Calculated properties

Task: estimate the PBEsol result for cubic CrRu (Pm$\bar{3}$m, No. 221).
Answer: bulk modulus B 259 GPa